| Crystal | Symmetry | Method | Remark | Result |
|---|---|---|---|---|
| arsenic monoxide | P-1, triclinic | OFR2 | - | average DOS within approximately ±0.4 eV of the Fermi level 0.130 states/eV per atom |
| ZrYSb2 | C2/m, monoclinic | HSE06 | - | average DOS within approximately ±0.4 eV of the Fermi level 0.415 states/eV per atom |
| NbV3Au2 | P-1 | r2SCAN+D3(BJ)-ATM+SOC | - | average DOS within approximately ±0.4 eV of the Fermi level 0.925 states/eV per atom |
| L10 NiMn | P4/mmm, tetragonal | WC | - | average DOS within approximately ±0.4 eV of the Fermi level 1.019 states/eV per atom; maximum spin magnetic moment on a single atom 3.110 Bohr magnetons |
| Al3Zr3Si2C4 | P-3m1, trigonal | mBEEF | - | average DOS within approximately ±0.4 eV of the Fermi level 0.229 states/eV per atom |
| In3Sc6PN2 | C2/m, monoclinic | vdW-DF2 | - | average DOS within approximately ±0.4 eV of the Fermi level 0.482 states/eV per atom |
| SnAuHf6 | Pm-3, cubic | r2SCAN+SOC | - | average DOS within approximately ±0.4 eV of the Fermi level 0.757 states/eV per atom |
| Hf5NbC6 | P-3m1, trigonal | r2SCAN | - | average DOS within approximately ±0.4 eV of the Fermi level 0.189 states/eV per atom |
| Ca2PdPt3 | R-3m | PBEsol | - | average DOS within approximately ±0.4 eV of the Fermi level 0.580 states/eV per atom; G_Hill 61.10 GPa; Young's modulus (Voigt–Reuss–Hill average) 160.2 GPa; highest zone-center phonon frequency of the computed cell 243.8 cm-1; isotropic Poisson ratio (VRH) 0.311; speed of sound (longitudinal, polycrystalline) 4.366 km/s |
| Hf3ZrMo2N6 | P-6m2 | HSE06 | - | average DOS within approximately ±0.4 eV of the Fermi level 0.393 states/eV per atom |
| Co4La2Sb3As | Amm2, orthorhombic | HSE06 | doubtful: it relaxed to a cell whose proportions differ from the given one's by over 8% | average DOS within approximately ±0.4 eV of the Fermi level 0.342 states/eV per atom; spin polarization P close to the Fermi level -2.35 %; maximum spin magnetic moment on a single atom 1.896 Bohr magnetons; ΔH_mix relative to LaCo2As2 (I4/mmm) and LaCo2Sb2 (I4/mmm) -14.14 meV atom⁻¹ |
| Ti2CrN | P-3m1 | PBEsol+SOC | - | average DOS within approximately ±0.4 eV of the Fermi level 0.809 states/eV per atom; maximum spin magnetic moment on a single atom 1.788 Bohr magnetons; highest atom-resolved orbital moment mL in absolute value 0.009 Bohr magnetons |